Computed values

[WC] LiBeSb (space group P63mc): formation energy = -0.29 eV per atom
[SOGGA] GaCo2Ru (space group Fm-3m, no. 225): total magnetic moment per atom = 1.04 μB/atom
[HSE06+D3] HfSe2 (space group R-3m), -1.5% biaxial strain in the (0001) plane: volume = 25.5 Å3/atom
[BEEF-vdW] VHfS4 (space group P2/m, no. 10) (remark: doubtful: it relaxed to a cell whose proportions differ from the given one's by over 8%): D(E) averaged from about 0.2 eV below to about 0.2 eV above E_F = 0.465 states/eV per atom, spin polarization near the Fermi level = 96.36 %, max. atomic spin moment m_s = 1.113 Bohr magnetons